DFT results

delafossite ScCuO2 in R-3m, -3.6% uniaxial strain along [0001]; r²SCAN (remark: without LO-TO splitting); maximum zone-center phonon frequency (no LO-TO splitting): 748 cm-1
trigonal In3Al3NP5 in P3m1, +1.5% uniaxial strain along [1-100], other dimensions held; PBEsol (remark: without LO-TO splitting); maximum zone-center phonon frequency (no LO-TO splitting): 506 cm-1